Calculated properties

(101) surface of α-cristobalite SiO2 with 4.9 Q³ silanols/nm², band of the Si-O stretch of OH bonded to Si (2 modes per cell) at the reacting site before the step O-Ru(EtCp)* + N2H4 → O-Ru(NHNH2)* + EtCpH (earlier: Ru(EtCp)(dmpd) binds at O-H and loses dmpd as Hdmpd; dmpd = 2,4-dimethylpentadienyl), 1.6 nm² cell by r2SCAN+rVV10 (remark: not checked against measurements) → IR intensity per cell with the field normal to the surface 120 km/mol